Q: What does r2SCAN give for a neutral Ta vacancy (site 2 of 3) in Ta3Mo3C4 (P4mm) (40-atom cell, from the pure elements)?
A: The ΔEf is 4.0 eV.